compound	space group	system	functional	result
In5P4Sb	I-4	-	r²SCAN	calculated energy gap 0.8 eV
defect chalcopyrite HgAl2Se4	-	-	PET-OMAD-S (machine-learned potential)	polycrystalline shear modulus in the Voigt-Reuss-Hill approximation 19.54 GPa; Young's modulus (Voigt–Reuss–Hill average) 49.55 GPa; elastic constant C11 51.59 GPa; elastic constant C12 23.04 GPa; elastic constant C13 29.72 GPa; elastic constant C33 52.82 GPa
Pt3Ag2Cu	P-3m1	+2% uniaxial strain along [11-20]	PET-MAD-S 1.6 (machine-learned potential)	V/N 15 Å³ per atom
Si5CGe4	R3m	-1% uniaxial strain along [0001]	PBEsol	density of states N(E) averaged over approximately EF ± 0.2 eV 0.090 states/eV per atom; strain energy Es 1.138 meV per atom; uniaxial tensile stress (negative in compression) -1.941 GPa